First-principles data

| Formula | System | Functional | Remark | Result |
|---|---|---|---|---|
| gaseous HfCl4(NH3) | name: amminetetrachlorohafnium | CCSD(T)//ωB97X-D3(BJ) | not checked against measurements | ionization energy without geometry relaxation 11.19 eV; adiabatic ionisation energy 10.14 eV; EA_v 0.14 eV; EA (adiabatic) 0.75 eV; negative-ion vertical detachment energy 1.57 eV |
| gaseous HfFCl3 | name: trichlorofluorohafnium | CCSD(T)//ωB97X-D3(BJ) | not checked against measurements | ionization energy without geometry relaxation 12.15 eV; adiabatic ionisation energy 11.60 eV; EA_v 0.10 eV; EA (adiabatic) 1.00 eV; negative-ion vertical detachment energy 2.29 eV |
| gaseous GeMe2(OMe) | name: methoxodimethylgermanium | B2GP-PLYP-D3(BJ)//ωB97X-D3(BJ) | not checked against measurements | ionization energy without geometry relaxation 7.38 eV; adiabatic ionisation energy 6.26 eV; EA_v 0.75 eV; EA (adiabatic) 1.48 eV; negative-ion vertical detachment energy 2.02 eV |
| gaseous ScCl3(PH3) | name: trichloro(phosphine)scandium | r²SCAN-D4//ωB97X-D3(BJ) | not checked against measurements | ionization energy without geometry relaxation 10.27 eV; adiabatic ionisation energy 9.66 eV; EA_v 0.50 eV; EA (adiabatic) 1.14 eV; negative-ion vertical detachment energy 1.62 eV |
| gaseous BMe(NMe2)2 | name: bis(dimethylamino)(methyl)borane | PBE0-D3(BJ)//ωB97X-D3(BJ) | - | ionization energy without geometry relaxation 7.43 eV |
| gaseous Co(MeCp)2 | name: bis(methylcyclopentadienyl)cobalt | B2GP-PLYP-D3(BJ)//ωB97X-D3(BJ) | the double hybrid and the other functionals disagree | ionization energy without geometry relaxation 4.45 eV |
| gaseous Si(SiH3)Cl | name: chloro(silyl)silicon | B2GP-PLYP-D3(BJ)//ωB97X-D3(BJ) | - | ionization energy without geometry relaxation 8.47 eV; adiabatic ionisation energy 8.04 eV |
| gaseous CCl2Br | name: bromodichloromethyl radical | CCSD(T)//ωB97X-D3(BJ) | not checked against measurements | ionization energy without geometry relaxation 8.36 eV; EA_v 0.87 eV; EA (adiabatic) 2.19 eV; negative-ion vertical detachment energy 3.20 eV |
| gaseous Sb(SH) | name: (sulfanyl)antimony | ωB97M-V//ωB97X-D3(BJ) | not checked against measurements | ionization energy without geometry relaxation 7.92 eV; adiabatic ionisation energy 7.86 eV; EA_v 1.39 eV; EA (adiabatic) 1.45 eV; negative-ion vertical detachment energy 1.47 eV |
| gaseous BCl2(NEtMe) | name: dichloro(ethylmethylamino)borane | B2GP-PLYP-D3(BJ)//ωB97X-D3(BJ) | - | ionization energy without geometry relaxation 9.46 eV |
| gaseous AsH2(OH) | name: hydroxyarsine | r²SCAN-D4//ωB97X-D3(BJ) | not checked against measurements | ionization energy without geometry relaxation 10.38 eV; adiabatic ionisation energy 9.33 eV |
| gaseous Si(NMe2)2(OH) | name: bis(dimethylamido)(hydroxo)silicon | B2GP-PLYP-D3(BJ)//ωB97X-D3(BJ) | not checked against measurements | ionization energy without geometry relaxation 6.80 eV; adiabatic ionisation energy 5.33 eV; EA_v 0.26 eV; EA (adiabatic) 0.99 eV; negative-ion vertical detachment energy 1.84 eV |
| gaseous SiMe3(NC4H8) | name: trimethyl(pyrrolidino)silane | B2GP-PLYP-D3(BJ)//ωB97X-D3(BJ) | not checked against measurements | ionization energy without geometry relaxation 7.97 eV; adiabatic ionisation energy 7.26 eV |
| gaseous Mo(NtBu)2(NH2)2 | name: diamidobis(tert-butylimido)molybdenum | PBE0-D3(BJ)//ωB97X-D3(BJ) | not checked against measurements | ionization energy without geometry relaxation 7.69 eV; adiabatic ionisation energy 7.21 eV; EA (adiabatic) 0.29 eV; negative-ion vertical detachment energy 1.58 eV |
| gaseous BMe(NEt2) | name: (diethylamido)(methyl)boron | r²SCAN-D4//ωB97X-D3(BJ) | not checked against measurements | ionization energy without geometry relaxation 6.94 eV; adiabatic ionisation energy 5.51 eV |
| gaseous MoH4 | name: molybdenum tetrahydride | CCSD(T)//ωB97X-D3(BJ) | not checked against measurements | ionization energy without geometry relaxation 9.36 eV; adiabatic ionization energy (rearranged cation) 7.90 eV; EA_v 0.66 eV; EA (adiabatic) 1.30 eV; negative-ion vertical detachment energy 1.71 eV |
| gaseous AlMe2(StBu) | name: (tert-butanethiolato)dimethylaluminium | r²SCAN-D4//ωB97X-D3(BJ) | not checked against measurements | ionization energy without geometry relaxation 8.62 eV; adiabatic ionisation energy 8.06 eV; EA (adiabatic) 0.32 eV; negative-ion vertical detachment energy 1.25 eV |
| gaseous MgClI | name: chloroiodomagnesium | B2GP-PLYP-D3(BJ)//ωB97X-D3(BJ) | - | ionization energy without geometry relaxation 9.92 eV |
| gaseous NiCl2(C2H4) | name: dichloro(ethylene)nickel | CCSD(T)//ωB97X-D3(BJ) | not checked against measurements | ionization energy without geometry relaxation 10.19 eV; EA_v 2.62 eV; EA (adiabatic) 2.94 eV; negative-ion vertical detachment energy 3.33 eV |
| gaseous CoI(CO)2 | name: dicarbonyliodocobalt | PBE0-D3(BJ)//ωB97X-D3(BJ) | not checked against measurements; lacks the spin-orbit correction | ionization energy without geometry relaxation 8.72 eV |
| gaseous IrCl(CO) | name: carbonylchloroiridium | ωB97M-V//ωB97X-D3(BJ) | not checked against measurements | ionization energy without geometry relaxation 9.74 eV; adiabatic ionisation energy 9.22 eV; EA_v 3.01 eV; EA (adiabatic) 3.15 eV; negative-ion vertical detachment energy 3.30 eV |
| gaseous OsS2 | name: osmium disulfide | B2GP-PLYP-D3(BJ)//ωB97X-D3(BJ) | not checked against measurements | ionization energy without geometry relaxation 8.86 eV; EA_v 2.44 eV; EA (adiabatic) 2.77 eV |
| gaseous BH3(NH3) | name: amminetrihydridoboron | CCSD(T)//ωB97X-D3(BJ) | not checked against measurements | ionization energy without geometry relaxation 10.78 eV; adiabatic ionisation energy 9.24 eV |
| gaseous As(OMe)3 | name: trimethoxyarsine | PBE0-D3(BJ)//ωB97X-D3(BJ) | not checked against measurements | ionization energy without geometry relaxation 9.38 eV; adiabatic ionisation energy 8.82 eV |
| gaseous Co(C2Me2)(CO)(NO) | name: (2-butyne)(carbonyl)(nitrosyl)cobalt | ωB97M-V//ωB97X-D3(BJ) | not checked against measurements; spin-contaminated | ionization energy without geometry relaxation 7.34 eV; adiabatic ionisation energy 6.89 eV |
| gaseous Ir(EtCp)(CO) | name: carbonyl(ethylcyclopentadienyl)iridium | B2GP-PLYP-D3(BJ)//ωB97X-D3(BJ) | not checked against measurements; a ground state's spin is unsure | ionization energy without geometry relaxation 6.91 eV; adiabatic ionisation energy 6.65 eV; EA_v 1.48 eV; EA (adiabatic) 1.79 eV |
| gaseous POBr2 | name: dibromooxophosphorus | r²SCAN-D4//ωB97X-D3(BJ) | not checked against measurements | ionization energy without geometry relaxation 9.67 eV; adiabatic ionisation energy 8.72 eV; EA_v 2.66 eV; EA (adiabatic) 3.60 eV; negative-ion vertical detachment energy 4.11 eV |
| gaseous InEt | name: ethylindium | ωB97M-V//ωB97X-D3(BJ) | not checked against measurements | ionization energy without geometry relaxation 7.24 eV; adiabatic ionisation energy 6.96 eV; EA_v 0.10 eV |
| gaseous IrMe3 | name: trimethyliridium | B2GP-PLYP-D3(BJ)//ωB97X-D3(BJ) | not checked against measurements | ionization energy without geometry relaxation 7.57 eV; adiabatic ionisation energy 7.53 eV; EA (adiabatic) 0.41 eV; negative-ion vertical detachment energy 1.73 eV |
| gaseous AlCl(NMe2) | name: chloro(dimethylamido)aluminium | PBE0-D3(BJ)//ωB97X-D3(BJ) | not checked against measurements | ionization energy without geometry relaxation 8.17 eV; adiabatic ionisation energy 7.20 eV; EA_v 1.18 eV; EA (adiabatic) 1.65 eV; negative-ion vertical detachment energy 2.08 eV |
| gaseous AlMe3(thf) | name: trimethyl(tetrahydrofuran)aluminium | PBE0-D3(BJ)//ωB97X-D3(BJ) | not checked against measurements | ionization energy without geometry relaxation 8.46 eV; adiabatic ionisation energy 7.52 eV |
| gaseous GaCl3(OH2) | name: aquatrichlorogallium | ωB97M-V//ωB97X-D3(BJ) | not checked against measurements | ionization energy without geometry relaxation 11.37 eV; adiabatic ionisation energy 10.45 eV; EA_v 0.08 eV; adiabatic electron affinity (optimised anion fragmented but still loosely held together) 1.51 eV; anion VDE (anion is a weakly bound complex of fragments) 3.62 eV |